Computed values

D022 NbGa3 by DFT-PBEsol → unit-cell edge length a 3.774 Å, c-axis lattice parameter 8.679 Å; vs experiment: a = 3.803 Å
diffusion of the interstitial H along the Σ5 (210)[001] symmetric tilt grain boundary in CsCl-type NiAl by RPBE (remark: not checked against measurements) → diffusion barrier along [001] 0.38 eV, diffusion barrier along [1-20] 0.80 eV, lowest activation energy for migration along the boundary minus that in the bulk -0.11 eV, migration barrier in the easiest direction minus the bulk's, plus the segregation energy -0.73 eV